We ran transition-state theory on r²SCAN+rVV10 on bis(tert-butylimido)bis(dimethylamido)molybdenum adsorbed on a full inhibitor layer of trimethoxy(propyl)silane (bound by Si(nPr)(OMe)3 + H* → SiC5H13O2* + CH4O; 2.8 per nm²) on a-SiO2 (4.1 OH/nm²) (1.45 nm² cell, gas at 10 Pa) (remark: not checked against measurements; one patch of a glass that a learned potential made; the slab has a lower form; with estimated vibrations) and found that its log10 of the fractional coverage of physisorbed or chemisorbed intact molecules in equilibrium with the gas at 250 °C, not counting reactions is -8.8.